When LaCu₃Al₂ (Cmmm, orthorhombic) is calculated with DFT-r2SCAN, the magnitude of the Al quadrupole coupling constant is 1.69 MHz and the highest nuclear quadrupole resonance frequency of aluminum is 0.475 MHz.

We ran r2SCAN+rVV10 on FrAgCu2Se2 (C2/m) and found that its magnitude of the Cu quadrupole coupling constant is 39.4 MHz, its highest nuclear quadrupole resonance frequency of copper is 19.7 MHz, its Vzz(Se) is 10.0 ×10²¹ V/m² and its Se quadrupolar asymmetry parameter ηQ is 0.29.